Computed values

[r²SCAN] HfW3N2 [P4mm], neutral nitrogen vacancy defect (next to 4 Hf and 2 W), 24-atom cell: average DOS within approximately ±0.4 eV of the Fermi level = 0.377 states/eV per atom
[PBEsol] MgNi2Cu3 [C2/m]: lattice parameter along the a axis = 8.833 Å, b-axis lattice constant = 5.094 Å, length of lattice vector c = 6.927 Å
[HSE06] CaPtP (11-20) surface [P-6m2], 4.0 Å film: electron work function = 4.1 eV
[r2SCAN+rVV10] In7GaP2As6 [Pmm2], neutral antisite gallium on the arsenic sublattice (site 2 of 4), 32-atom cell (remark: doubtful: the moment doesn't fit the electron count, so bands are partly filled on this k-mesh): computed HOMO-LUMO energy gap ΔEHL = 0.000 eV